Computed values

Crystal & Symmetry & System & Method & Remark & Result \\
\hline
(OH + H)/Si(100)-(2×1) (one pair per dimer, all OH on one side of the row) & - & Ge atom (in Cl3Ge; bonded to 3 Cl, and to Si of the surface) of reacted GeCl4 (split into Cl3Ge (on Si) and Cl (on Si)), surface concentration Γ = 0.85 nm⁻² & r²SCAN on r²SCAN+rVV10 geometries & the surface is metastable, as it has a lower form; includes a rearrangement of the slab; other products may be lower & ground-state Bader charge of Ge 1.15 e; q$_{Bader}$(Ge) with the core hole (hole charge included) 1.16 e; extra electrons in the adsorbate's Bader volumes with the core hole relative to the ground state (overestimate of charge transfer) 0.46 \\
Ge on Ru's site in amorphous Ru50Ti50 & - & mean over sites & r2SCAN & a learned potential made the glass & Q$_{B}$(Ge) -0.81 e; Bader volume of Ge 17.9 Å^3; Ge magnetic moment 0 Bohr magnetons; distance between Ge and the closest atom 2.51 Å \\
hydrogen-passivated Ge(100)-2×1 surface with a single H on every dimer atom & - & surface Ge atom (bonded to H and 2 Ge, and to In of the adsorbate; 0.2 Å above the adsorbate-free surface's top heavy atom) beside reacted InMe3 (split into C2H6In (on Ge) and CH3 (on Ge)), surface concentration Γ = 0.78 nm⁻² & r²SCAN on r²SCAN+rVV10 geometries & other products may be lower & ground-state Bader charge of Ge 0.11 e; q$_{Bader}$(Ge) with the core hole (hole charge included) -0.10 e \\
divanadium nitride & #162 & germanium diffusion by exchange with a vacancy, substituting for V, as a complex with a vacant V site & r2SCAN & - & Bader charge on Ge at the saddle point -0.03 e; Ge magnetic moment at the saddle point 0.03 Bohr magnetons; V$_{rel}$ (saddle point) 4.1 Å^3; nearest germanium-nitrogen distance at the transition state 1.97 Å; nearest germanium-vanadium distance at the transition state 2.45 Å \\
Ge on W's site in amorphous WSi2 & - & mean over sites & r2SCAN & a learned potential made the glass & Q$_{B}$(Ge) -0.24 e; Bader volume of Ge 16.1 Å^3; Ge magnetic moment 0 Bohr magnetons; distance between Ge and the closest atom 2.42 Å \\
Ge atom inserted into amorphous Ta$_{3}$N$_{5}$ & - & total charge +4, sample mean over the set of cells & r2SCAN & a learned potential made the glass & atoms-in-molecules charge of Ge in the pre-migration state 2.14 e; total spin moment at the initial state (IS) of the hop 0.0 Bohr magnetons; d$_{NN}$(Ge) in the initial state of migration 1.82 Å; lattice strain energy of the amorphous network before the migration jump 5.64 eV \\
cubic yttria & #206 & $\mathrm{Ge_{Y}}$-$\mathrm{Ge_{Y}}$ complex, charge -2, on the Y site with 6 O at 2.25 to 2.33 Å and the Y site with 6 O at 2.28 Å, atom: Ge with 3 O at 1.86 to 2.10 Å, part of the defect & r2SCAN & - & ground-state Bader charge of Ge 1.26 e \\
clean Si$_{0.5}$Ge$_{0.5}$(100)-p(2×2) with buckled dimers & - & surface Ge atom (bonded to 2 Si and Ge, and to F of the adsorbate; 0.5 Å below the adsorbate-free surface's top heavy atom) beside reacted SF6 (split into F3S (on Ge), F (on Ge) and 2 × F (on Si)), surface concentration Γ = 0.82 nm⁻² & r²SCAN on r²SCAN+rVV10 geometries & one random arrangement of the alloy; other products may be lower & ground-state Bader charge of Ge 0.50 e; q$_{Bader}$(Ge) with the core hole (hole charge included) 0.10 e \\
Ge atom inserted into amorphous Ni$_{50}$Zr$_{50}$ & - & initially placed in the largest voids and relaxed, averaged over sites & r2SCAN & a learned potential made the glass & Bader charge of Ge at rest -1.06 e; QTAIM atomic volume of Ge at the equilibrium position 19.5 Å^3; magnetic moment on Ge at its relaxed site 0 Bohr magnetons; nearest-neighbor distance of Ge in the relaxed structure 2.38 Å \\